Computed values

HSE06 run on Pt on Si's site with added H near the interface of HfO2/SiO2 on Si0.75Ge0.25(001) strained to Si, 3.1 Å into the Si0.75Ge0.25 from interface 1, the upper (001) face of Si0.75Ge0.25 against SiO2 (remark: one site in one model; this method missed its lab check) finished: isotropic Pt-195 hyperfine coupling of the atom with the most spin (charge state -2) = -184.0 MHz